Computed values

Task: estimate the transition-state theory on r2SCAN+rVV10 result for MoO2Cl2 adsorbed on a full inhibitor layer of pinacolborane (bound by HBpin → BC6H12O2* + ½ H2; 2.6 per nm²) on clean Mo(110) surface (A = 1.54 nm² per cell) (remark: not checked against measurements; the adsorbed precursor is ionized, so this holds only at about one per cell; with estimated vibrations).
Answer: activation energy of non-dissociative desorption at 400 °C (Arrhenius) 0.92 eV, log10 of the pre-exponential for desorption of the adsorbed molecule without reaction, in s⁻¹, at 400 °C 16.4, log10 of the first-order rate constant for molecular desorption in s⁻¹ at 250 °C 7.5, log10 of the first-order rate constant for molecular desorption in s⁻¹ at 400 °C 9.5 and log10 of the first-order rate constant for molecular desorption in s⁻¹ at 550 °C 10.8

Q: What does transition-state theory on rev-vdW-DF2//r2SCAN+rVV10 give for the reaction O-H* + Ru(EtCp)2 → O-Ru(EtCp)* + EtCpH (Ru(EtCp)2 = bis(ethylcyclopentadienyl)ruthenium) at a full inhibitor layer of 3-hexyne (bound by hexyne + H* → C6H11*; 2.7 per nm²), less one molecule per cell, on amorphous MoO3 slab with a surface OH density of 4.1 per nm², modeling the native oxide on molybdenum (1.46 nm² periodic slab, gas held at 10 Pa) (remark: not checked against measurements; an unconfirmed saddle; one patch of a glass that a learned potential made; with estimated vibrations)?
A: The log10 k_fwd (k_fwd in s⁻¹, adsorbed reactant) at 250 °C is -6.6.

Task: estimate the transition-state theory on r2SCAN+rVV10 result for the reaction C2H3O2* → CH3* + CO2 at a full inhibitor layer of acetic acid (bound by AcOH → C2H3O2* + ½ H2; 7.2 per nm²) on bare Pt(111) (1.67 nm² cell) (remark: this method missed its lab check on layers' densities and losses).
Answer: Arrhenius-form activation energy for release of the gaseous product from the surface at 250 °C 0.17 eV, log10 of the pre-exponential of the product desorption step in s⁻¹ at 250 °C 14.1 and log10 of the desorption rate constant of the gaseous product in s⁻¹ at 250 °C 12.4

Task: estimate the transition-state theory on r2SCAN+rVV10 result for the reaction [C6H6N]* + InMe3 → Me* + [C6H6N]InMe2* (InMe3 = trimethylindium) at a full inhibitor layer of aniline (bound by aniline → C6H6N* + ½ H2; 4.5 per nm²), less one molecule per cell, on clean (100) surface of TiN (1.78 nm² periodic slab, gas held at 10 Pa) (remark: not checked against measurements; the product can fall back, so it assumes a further step that takes 1 s; with estimated vibrations).
Answer: log10 of the site-normalized net reaction rate in s⁻¹ at 150 °C, with competing channels neglected -7.2, log10 of the site-normalized net reaction rate in s⁻¹ at 250 °C, with competing channels neglected -8.6 and log10 of the site-normalized net reaction rate in s⁻¹ at 350 °C, with competing channels neglected -9.5